First-principles data

Within ωB97M-V/SMD//B3LYP-D4 with no outer waters, [Ti(NO2)(OH)3(H2O)] (solvent: water) (distorted octahedral, singlet, ligand bound by 2 O; ligand, in any protonation state: nitrite) is found to have a highest occupied orbital eigenvalue εH of -10.474 eV, a lowest virtual orbital energy εL (possibly a diffuse state) of 0.126 eV, a solvation energy from a continuum solvent model of -102.7 kJ/mol and a molecular dipole moment of 6.31 D.